Simulation summary

At the r2SCAN shifted to the HSE06 gap level, CaAl2Si2O8 [P21, #4] shows a refractive index n (λ → ∞) of 1.55, a high-frequency dielectric constant of 2.41, an index of refraction at 589 nm of 1.56, a static electronic birefringence of 0.026, a Δn(589 nm) of 0.027 and an Abbe number Vd of 75. Experiment gives it a refractive index of 1.581 (svyatoslavite, at 589 nm, greatest principal value). Experiment gives CaAl2Si2O8 (anorthite, P-1) a size of the birefringence of 0.013 (single crystal, at 589 nm).

At the r2SCAN shifted to the HSE06 gap level, Pr3Si2S8Br [C2/c, #15] shows a refractive index n (λ → ∞) of 2.37, a high-frequency dielectric constant of 5.60, an index of refraction at 589 nm of 2.47, a static electronic birefringence of 0.026, a Δn(589 nm) of 0.033 and an Abbe number Vd of 17.

At the r2SCAN+rVV10 shifted to the HSE06 gap level, Fr2RbEuCl6 [R-3m, #166] shows a refractive index n (λ → ∞) of 1.60, a high-frequency dielectric constant of 2.55, an index of refraction at 589 nm of 1.63, a static electronic birefringence of 0.005, a Δn(589 nm) of 0.010 and an Abbe number Vd of 19.

At the r2SCAN shifted to the HSE06 gap level, MgAs2O6 [P63/mcm, #193] shows a refractive index n (λ → ∞) of 1.82, a high-frequency dielectric constant of 3.30, an index of refraction at 589 nm of 1.84, a static electronic birefringence of 0.070, a Δn(589 nm) of 0.073 and an Abbe number Vd of 58.

At the r2SCAN shifted to the HSE06 gap level, Sr3In2Ge3O12 garnet shows a refractive index n (λ → ∞) of 1.82, a high-frequency dielectric constant of 3.31, an index of refraction at 589 nm of 1.85, an Abbe number Vd of 42, a direct absorption edge (α = 1 μm⁻¹) of 4.57 eV and a calculated E_onset − Eg of 0.12 eV. Experiment gives it a refractive index of 1.859 (at 589 nm).

At the r2SCAN+U shifted to the HSE06 gap level, ZnCoCr4O8 [F-43m, #216] shows a refractive index n (λ → ∞) of 2.09, a high-frequency dielectric constant of 4.38, an index of refraction at 589 nm of 2.15, an Abbe number Vd of 29, a direct absorption edge (α = 1 μm⁻¹) of 4.41 eV and a calculated E_onset − Eg of 0.15 eV.

According to r2SCAN shifted to the HSE06 gap, CaBi2F8 [I4/mmm, #139] has a refractive index n (λ → ∞) of 1.67, a high-frequency dielectric constant of 2.79, an index of refraction at 589 nm of 1.69, a static electronic birefringence of 0.026, a Δn(589 nm) of 0.028 and an Abbe number Vd of 42.

At the r2SCAN shifted to the HSE06 gap level, Nd3RuO7 [Amm2, #38] shows a refractive index n (λ → ∞) of 2.28, a high-frequency dielectric constant of 5.18, an index of refraction at 589 nm of 2.42, a static electronic birefringence of 0.037, a Δn(589 nm) of 0.041 and a direct absorption edge (α = 1 μm⁻¹) of 2.67 eV.

At the r2SCAN+rVV10 shifted to the HSE06 gap level, C9H6N12S4Zn4 [R3m] shows a refractive index n (λ → ∞) of 1.86, a high-frequency dielectric constant of 3.45, an index of refraction at 589 nm of 1.90, a static electronic birefringence of 0.241, a Δn(589 nm) of 0.262 and an Abbe number Vd of 29.

At the r2SCAN+U shifted to the HSE06 gap level, TlUCl5 [C2/c, #15] shows a refractive index n (λ → ∞) of 1.77, a high-frequency dielectric constant of 3.14, an index of refraction at 589 nm of 1.81, a static electronic birefringence of 0.073, a Δn(589 nm) of 0.082 and an Abbe number Vd of 29.

At the r2SCAN shifted to the HSE06 gap level, RbNdW2O8 [C2/c, #15] shows a refractive index n (λ → ∞) of 2.04, a high-frequency dielectric constant of 4.17, an index of refraction at 589 nm of 2.09, a static electronic birefringence of 0.043, a Δn(589 nm) of 0.046 and an Abbe number Vd of 32.

According to r2SCAN+rVV10 shifted to the HSE06 gap, C9H9N5O3 [Cc, #9] has a refractive index n (λ → ∞) of 1.74, a high-frequency dielectric constant of 3.02, an index of refraction at 589 nm of 1.79, a static electronic birefringence of 0.274, a Δn(589 nm) of 0.320 and an Abbe number Vd of 20.

According to r2SCAN+rVV10 shifted to the HSE06 gap, KHo2CuSe4 [Cmcm] has a refractive index n (λ → ∞) of 2.51, a high-frequency dielectric constant of 6.30, an index of refraction at 589 nm of 2.74, a static electronic birefringence of 0.107, a Δn(589 nm) of 0.122 and a direct absorption edge (α = 1 μm⁻¹) of 2.17 eV.

According to r2SCAN shifted to the HSE06 gap, Li4BaB2N4 [P-1, #2] has a refractive index n (λ → ∞) of 1.99, a high-frequency dielectric constant of 3.97, an index of refraction at 589 nm of 2.05, a static electronic birefringence of 0.114, a Δn(589 nm) of 0.126 and an Abbe number Vd of 26.

At the r2SCAN shifted to the HSE06 gap level, SrInAsO [P63mc, #186] shows a refractive index n (λ → ∞) of 2.61, a high-frequency dielectric constant of 6.81, an index of refraction at 589 nm of 2.97, a static electronic birefringence of 0.395, a Δn(589 nm) of 0.693 and a direct absorption edge (α = 1 μm⁻¹) of 1.75 eV.

According to r2SCAN+U shifted to the HSE06 gap, Na2VO(P2O7) [P21/c] has a refractive index n (λ → ∞) of 1.65, a high-frequency dielectric constant of 2.74, an index of refraction at 589 nm of 1.67, a static electronic birefringence of 0.073, a Δn(589 nm) of 0.079 and an Abbe number Vd of 47.

According to r2SCAN+rVV10 shifted to the HSE06 gap, OsTc2O8 [P-3m1, #164] has a refractive index n (λ → ∞) of 5.09, a high-frequency dielectric constant of 25.9, an index of refraction at 589 nm of 2.23, a static electronic birefringence of 2.464, a Δn(589 nm) of 1.814 and a direct absorption edge (α = 1 μm⁻¹) of 0.59 eV.

At the r2SCAN+rVV10 shifted to the HSE06 gap level, Bi2F7 [P21/m, #11] shows a refractive index n (λ → ∞) of 1.76, a high-frequency dielectric constant of 3.11, an index of refraction at 589 nm of 1.82, a static electronic birefringence of 0.051, a Δn(589 nm) of 0.084 and an Abbe number Vd of 15.

At the r2SCAN+U shifted to the HSE06 gap level, TlNiPdF5 [Imma, #74] shows a refractive index n (λ → ∞) of 1.77, a high-frequency dielectric constant of 3.13, an index of refraction at 589 nm of 1.81, a static electronic birefringence of 0.048, a Δn(589 nm) of 0.056 and a direct absorption edge (α = 1 μm⁻¹) of 2.72 eV.

At the r2SCAN shifted to the HSE06 gap+SOC level, Li2SrPuO6 [R-3, #148] shows a refractive index n (λ → ∞) of 2.15, a high-frequency dielectric constant of 4.60, an index of refraction at 589 nm of 2.71, a static electronic birefringence of 0.195, a Δn(589 nm) of 0.756 and a direct absorption edge (α = 1 μm⁻¹) of 2.27 eV.

According to r2SCAN+rVV10 shifted to the HSE06 gap, Cs3BaPb2Br9 [P-3m1] has a refractive index n (λ → ∞) of 1.86, a high-frequency dielectric constant of 3.46, an index of refraction at 589 nm of 1.93, a static electronic birefringence of 0.009, a Δn(589 nm) of 0.010 and an Abbe number Vd of 16.

According to r2SCAN shifted to the HSE06 gap, Sr2CrN3 [P-1, #2] has a refractive index n (λ → ∞) of 2.50, a high-frequency dielectric constant of 6.26, an index of refraction at 589 nm of 2.90, a static electronic birefringence of 0.427, a Δn(589 nm) of 0.778 and a direct absorption edge (α = 1 μm⁻¹) of 2.08 eV.

According to r2SCAN+U shifted to the HSE06 gap, MgCoF4 [I-42m, #121] has a refractive index n (λ → ∞) of 1.49, a high-frequency dielectric constant of 2.22, an index of refraction at 589 nm of 1.50, a static electronic birefringence of 0.005, a Δn(589 nm) of 0.006 and an Abbe number Vd of 81.

According to r2SCAN shifted to the HSE06 gap, Na2AcTcN4 [Pmn21, #31] has a refractive index n (λ → ∞) of 2.34, a high-frequency dielectric constant of 5.49, an index of refraction at 589 nm of 2.52, a static electronic birefringence of 0.165, a Δn(589 nm) of 0.211 and an Abbe number Vd of 8.9.

At the r2SCAN+rVV10 shifted to the HSE06 gap level, ordered Cd0.8Zn0.2Se [R3m, #160] shows a refractive index n (λ → ∞) of 2.49, a high-frequency dielectric constant of 6.21, an index of refraction at 589 nm of 2.70, a static electronic birefringence of 0.015, a Δn(589 nm) of 0.050 and a direct absorption edge (α = 1 μm⁻¹) of 1.62 eV.

According to r2SCAN+rVV10 shifted to the HSE06 gap, Ca2SeAt2 [R-3m, #166] has a refractive index n (λ → ∞) of 2.18, a high-frequency dielectric constant of 4.77, an index of refraction at 589 nm of 2.29, a static electronic birefringence of 0.004, a Δn(589 nm) of 0.003 and an Abbe number Vd of 15.

According to r2SCAN+rVV10 shifted to the HSE06 gap, C15H13NO4 [P-1] has a refractive index n (λ → ∞) of 1.88, a high-frequency dielectric constant of 3.54, an index of refraction at 589 nm of 1.97, a static electronic birefringence of 0.404, a Δn(589 nm) of 0.518 and an Abbe number Vd of 12.

According to r2SCAN shifted to the HSE06 gap, CuMgPu2O8 [Cmmm, #65] has a refractive index n (λ → ∞) of 2.60, a high-frequency dielectric constant of 6.77, an index of refraction at 589 nm of 3.12, a static electronic birefringence of 0.798, a Δn(589 nm) of 1.546 and a direct absorption edge (α = 1 μm⁻¹) of 2.26 eV.

According to r2SCAN shifted to the HSE06 gap+SOC, BiTiTaO6 [P-31c, #163] has a refractive index n (λ → ∞) of 2.36, a high-frequency dielectric constant of 5.55, an index of refraction at 589 nm of 2.47, a static electronic birefringence of 0.035, a Δn(589 nm) of 0.027 and an Abbe number Vd of 15.

At the r2SCAN+rVV10 shifted to the HSE06 gap level, CsAgBi2O4 [C2/m, #12] shows a refractive index n (λ → ∞) of 2.12, a high-frequency dielectric constant of 4.51, an index of refraction at 589 nm of 2.21, a static electronic birefringence of 0.189, a Δn(589 nm) of 0.217 and an Abbe number Vd of 16.

At the r2SCAN+rVV10 shifted to the HSE06 gap level, K3Ho3US8 [R-3m, #166] shows a refractive index n (λ → ∞) of 2.06, a high-frequency dielectric constant of 4.24, an index of refraction at 589 nm of 2.13, a static electronic birefringence of 0.141, a Δn(589 nm) of 0.177 and an Abbe number Vd of 18.

At the r2SCAN+rVV10 shifted to the HSE06 gap level, Cs2LiInCl6 [R-3m, #166] shows a refractive index n (λ → ∞) of 1.74, a high-frequency dielectric constant of 3.02, an index of refraction at 589 nm of 1.76, a static electronic birefringence of 0.004, a Δn(589 nm) of 0.005 and an Abbe number Vd of 42.